First-principles data

Crystal; Case; Functional; WBI of the Mo–O bond to the leaving group; Intrinsic atomic orbital partial charge on the central molybdenum atom [e]; IAO charge q(O) of the leaving atom [e]; Mo-F Wiberg bond order (new bond)
the intermediate in the aqueous cleavage of the Mo-O bond of MoO2(OH)-OMoO2OH (a cluster model of MoO3) by HF; "4 further explicit waters, etchant at 1 mol/L, a path on which the metal first binds the new group; at this point: with the bond whole and a new group other than water on the metal"; ωB97M-V/SMD//B3LYP-D4; 0.63; 1.93; -0.80; 0.57